Calculated properties

When ZrTi5N4 (C2/m) is calculated with PBEsol, quasi-harmonic to first order, the orientationally averaged linear TEC α at T = 300 K (GGA-PBEsol) is 5.9 10⁻⁶/K, the PBEsol mean coefficient of linear thermal expansion (CLTE) between 300 and 1000 K is 7.3 10⁻⁶/K, the PBEsol Grüneisen parameter γ at 300 K is 1.33 and the PBEsol thermal pressure coefficient at 300 K is 3.67 MPa/K.
When cubic spinel zinc gallium oxide is calculated with PBEsol, quasi-harmonic to first order, the orientationally averaged linear TEC α at T = 300 K (GGA-PBEsol) is 7.1 10⁻⁶/K, the PBEsol mean coefficient of linear thermal expansion (CLTE) between 300 and 1000 K is 8.6 10⁻⁶/K, the PBEsol Grüneisen parameter γ at 300 K is 1.26 and the PBEsol thermal pressure coefficient at 300 K is 3.85 MPa/K.
We ran PBEsol, quasi-harmonic to first order on monoclinic intermetallic Y<sub>2</sub>Al<sub>2</sub>Sn<sub>3</sub> (C2/m) and found that its orientationally averaged linear TEC α at T = 300 K (GGA-PBEsol) is 14.3 10⁻⁶/K, its PBEsol mean coefficient of linear thermal expansion (CLTE) between 300 and 1000 K is 14.9 10⁻⁶/K, its PBEsol Grüneisen parameter γ at 300 K is 1.63 and its PBEsol thermal pressure coefficient at 300 K is 2.69 MPa/K.
When D019 Ni<sub>3</sub>In is calculated with PBEsol, quasi-harmonic to first order, the orientationally averaged linear TEC α at T = 300 K (GGA-PBEsol) is 12.6 10⁻⁶/K, the PBEsol mean coefficient of linear thermal expansion (CLTE) between 300 and 1000 K is 13.3 10⁻⁶/K, the PBEsol Grüneisen parameter γ at 300 K is 2.01 and the PBEsol thermal pressure coefficient at 300 K is 6.44 MPa/K.